DFT results

Within RPBE on r2SCAN geometries, La solute in cubic NiSi2 (Fm-3m) (chemical potentials bounded by the elemental phases or spontaneous vacancy formation, competing compounds not considered) (remark: the same calculation in r2SCAN missed its lab check; this route is in doubt) is found to have a Ni-rich equilibrium activation enthalpy of diffusion via V_Si, with its most stable site as the zero of energy of -0.82 eV and an equilibrium activation energy for diffusion by the Si vacancy mechanism, relative to its most stable site (Si-rich limit) of -0.35 eV.